Computed values

[PBE0-D3(BJ)//ωB97X-D3(BJ)] gas-phase dissociative electron attachment e⁻ + V(O)Me3 → V(O)Me2⁻ + CH3 (remark: not checked against measurements): 0 K thermochemical threshold energy = 0.77 eV
[transition-state theory on HSE06-D3(BJ)//r2SCAN+rVV10] OH-terminated a-MoO3 (4.1 OH/nm²) as a model for molybdenum native oxide, reaction O-H* + RuO4 → O* and (RuO4·H)*, 1.46 nm² surface unit cell, gas-phase pressure of 10 Pa (remark: r2SCAN+rVV10 missed its lab check on sticking probabilities; a lower path may exist; one patch of a glass that a learned potential made; the product can fall back, so it assumes a further step that takes 1 s; with estimated vibrations): log10 of the net rate per site in s⁻¹ at 150 °C, ignoring competing reactions = -19.2, log10 of the net rate per site in s⁻¹ at 250 °C, ignoring competing reactions = -17.7, log10 of the net rate per site in s⁻¹ at 350 °C, ignoring competing reactions = -16.7, log10 of the net rate per site in s⁻¹ at 450 °C, ignoring competing reactions = -16.0